First-principles data

Nb₆AlGa (space group Pm3̄, no. 200), neutral antisite Nb on the Ga sublattice (NbGa), 32-atom cell / DFT-PBEsol / electronic density of states near the Fermi level (within about 0.4 eV) 1.124 states/eV per atom
ZrVO₄ (space group P2/c, no. 13), neutral missing Zr atom (Va_Zr), 24-atom cell / SOGGA11 / calculated maximum gap around the Fermi energy 2.166 eV / calculated energy separation between the highest filled and lowest empty states 2.166 eV
In4N2AsSb (space group Pmm2) / DFT-PBEsol / electronic density of states near the Fermi level (within about 0.4 eV) 0.271 states/eV per atom
Li4NbFe3O12 (space group P2), Ru substituting for Fe (site 2 of 3), 1 in 6 / HSEsol (remark: not the ground state) / calculated maximum gap around the Fermi energy 1.115 eV / calculated energy separation between the highest filled and lowest empty states 1.115 eV / net spin magnetic moment per cell 18 μB / highest spin moment of any atom 2.702 μB
Rb₂PdF₃Cl (space group Amm2, no. 38) / DFT-PBEsol / bulk modulus 18 GPa
TaPd6Al (space group P4/mmm), In substituting for Pd (next to 4 Al and 8 Pd), 1 in 24 / HISS / electronic density of states near the Fermi level (within about 0.4 eV) 0.332 states/eV per atom
K₃HfNb₂O₉ (space group P3̄m1, no. 164), neutral antisite Hf on the Nb sublattice (HfNb), 30-atom cell / DFT (r2SCAN) / electronic density of states near the Fermi level (within about 0.4 eV) 0.461 states/eV per atom
MgMo₂Si₂ (space group P4/mbm, no. 127) / PET-OMAD-S (machine-learned potential) / wavenumber of the lowest-lying optical phonon at the Brillouin zone centre (negative if imaginary) 152.1 1/cm